| crystal | space group | system | functional | remark | integrated p spin density inside the atomic PAW sphere [electrons] |
|---|---|---|---|---|---|
| wurtzite aluminum nitride | - | pair made of a hafnium atom occupying an aluminum lattice site and a scandium atom occupying an aluminum lattice site (HfAl–ScAl), charge 0, spin 1/2, about C1 symmetry, nucleus: N with 3 Al at 1.87 to 1.90 Å and 1 Hf at 2.09 Å, 4.88 Å from the atom with the most spin | HSE06 | - | 0.015 |
| periclase (magnesium oxide) | - | pair made of a nitrogen atom occupying an oxygen lattice site and a sodium atom occupying a magnesium lattice site (NO–NaMg), charge +3, spin 1/2, about C1 symmetry, nucleus: O with 1 N at 1.36 Å, 3 Mg at 2.12 to 2.34 Å and 1 Na at 2.21 Å, 1.36 Å from the atom with the most spin | HSE06 | - | 0.129 |
| monoclinic hafnium oxide | P21/c | pair made of a niobium atom occupying a hafnium lattice site and a native oxygen interstitial (Nb_Hf–O_i), charge 0, spin 1/2, about C1 symmetry, nucleus: O with 3 Hf at 2.04 to 2.16 Å, 2.55 Å from the atom with the most spin | HSE06 | this charge is never the stable one | 0.025 |
| theta-alumina | C2/m | pair made of a gallium atom occupying an aluminum lattice site and a silicon atom occupying an aluminum lattice site (GaAl–SiAl), charge 0, spin 1/2, on the Al site with 4 O at a mean 1.77 Å and the Al site with 4 O at a mean 1.77 Å, about C1 symmetry, nucleus: O with 1 Si at 1.72 Å and 3 Al at 1.99 to 2.13 Å, 1.72 Å from the atom with the most spin | HSE06 | this charge is never the stable one | 0.031 |
| beta-Si3N4 | P63/m | Si on N's site next to Ti on Si's site, charge +3, spin 1, on the N site with 3 Si at a mean 1.74 Å, about Cs symmetry, nucleus: N with 3 Si at 1.74 to 1.78 Å and 1 Ti at 2.59 Å, 2.59 Å from the atom with the most spin, mean of 2 alike | HSE06 | - | 0.002 |
| cubic Y2O3 | Ia-3 | Al on Y's site next to Si on Y's site, charge 0, spin 1/2, on the Y site with 6 O at a mean 2.28 Å and the Y site with 6 O at a mean 2.28 Å, about C1 symmetry, nucleus: O with 4 Y at 2.23 to 2.29 Å, 4.26 Å from the atom with the most spin | HSE06 | this charge is never the stable one | 0.013 |
| monoclinic zirconia | - | pair made of a magnesium atom occupying a zirconium lattice site and a silicon atom occupying a zirconium lattice site (MgZr–SiZr), charge -1, spin 1/2, about C1 symmetry, nucleus: O with 1 Si at 1.60 Å, 1 Zr at 2.10 Å and 1 Mg at 2.18 Å, 2.7 Å from the atom with the most spin | HSE06 | this charge is never the stable one | 0.024 |
| HfZrO4 | Pc | Al on Zr's site next to Ti on Hf's site, polar orthorhombic phase, Hf and Zr in alternate (001) planes, charge 0, spin 1/2, about C1 symmetry, nucleus: O with 1 Al at 1.97 Å, 1 Hf at 2.31 Å and 1 Zr at 2.46 Å, with the most spin | HSE06 | a lower, rearranged state exists | 0.681 |
| β-Ga2O3 | C2/m | Fe on Ga's site next to Sn on Ga's site, charge +1, spin 5/2, on the Ga site with 6 O at a mean 2.00 Å and the Ga site with 6 O at a mean 2.00 Å, about C1 symmetry, nucleus: O with 3 Ga at 1.87 to 2.08 Å and 1 Fe at 2.12 Å, 2.12 Å from the atom with the most spin | HSE06 | - | 0.058 |
| α-quartz silica | P3221 | pair made of a boron atom occupying a silicon lattice site and a sodium interstitial (B_Si–Na_i), charge -1, spin 1/2, about C1 symmetry, nucleus: O with 2 Si at 1.60 to 1.66 Å, 1.66 Å from the atom with the most spin | HSE06 | this charge is never the stable one | 0.010 |
| InGaZnO4 | P2/m | Au on Ga's site, Ga and Zn ordered in rows, charge -1, spin 1/2, about Cs symmetry, nucleus: O with 1 Ga at 1.91 Å, 2 Zn at 2.03 Å and 1 Au at 2.14 Å, 2.14 Å from the atom with the most spin | HSE06 | - | 0.095 |
| rutile tin dioxide | P42/mnm | calcium atom occupying a tin lattice site (CaSn), charge +1, spin 3/2, about Cs symmetry, nucleus: O with 2 Sn at 2.13 to 2.14 Å and 1 Ca at 2.32 Å, with the most spin, mean of 3 alike | HSE06 | the ground state is unsure | 0.701 |
| h-BN | P63/mmc | Be on B's site next to a vacancy of B, at the measured lattice, charge -1, spin 1/2, about C1 symmetry, nucleus: N with 1 B at 1.44 Å, 1 N at 1.59 Å and 1 Be at 1.75 Å, 2.66 Å from the atom with the most spin | HSE06 | - | 0.025 |
| bixbyite indium oxide | Ia-3 | pair made of an aluminum atom occupying an indium lattice site and a nitrogen atom occupying an oxygen lattice site (AlIn–NO), charge 0, spin 1/2, on the In site with 6 O at a mean 2.18 Å, about C1 symmetry, nucleus: O with 1 Al at 2.01 Å and 3 In at 2.21 to 2.26 Å, 2.68 Å from the atom with the most spin | HSE06 | - | 0.057 |
| wurtzite gallium nitride | - | pair made of a cadmium atom occupying a gallium lattice site and a fluorine atom occupying a nitrogen lattice site (CdGa–FN), charge 0, spin 1/2, about C1 symmetry, nucleus: N with 4 Ga at 1.93 to 1.95 Å, 1.94 Å from the atom with the most spin, the higher in isotropic coupling's size of 2 such | HSE06 | this charge is never the stable one | 0.045 |
| rutile germanium dioxide | P42/mnm | pair made of an arsenic atom occupying a germanium lattice site and an arsenic atom occupying a germanium lattice site (AsGe–AsGe), charge +1, spin 1/2, about C2v symmetry, nucleus: O with 1 As at 1.88 Å and 2 Ge at 1.88 to 1.93 Å, 1.88 Å from the atom with the most spin, mean of 2 alike | HSE06 | this charge is never the stable one | 0.067 |
| HfSiO4 | I41/amd | Sn on Hf's site, charge -1, spin 1/2, about D2d symmetry, nucleus: O with 1 Si at 1.61 Å, 1 Hf at 2.08 Å and 1 Sn at 2.39 Å, 2.39 Å from the atom with the most spin, mean of 4 alike | HSE06 | this charge is never the stable one | 0.029 |